First-principles data

compound & functional & total energy change from the initial state [eV] \\
\hline
Si: the Si(001) surface with 2 N and 2 H added, structure 09396e & PBEsol & -1.66 \\